Simulation summary

Calculations on ThRhAl (P-62m) with r2SCAN yield a plasma energy ħω_p of 3.13 eV, an rms band velocity at the Fermi level of 3.79 ×10⁵ m/s, a bulk resistivity × electron mean free path of 19.8 ×10⁻¹⁶ Ω m², a lowest plasma frequency ω<sub>p</sub> of 2.62 eV, a maximum Drude plasma frequency of 3.95 eV and an electrical resistivity times electron mean free path (ρ·λ) for transport along the best axis of 12.7 ×10⁻¹⁶ Ω m².
With r2SCAN, we obtain for Y3In (P63/mmc) a ρλ figure of merit along the worst transport axis of 30.2 ×10⁻¹⁶ Ω m² and a current spin polarization of 40 %.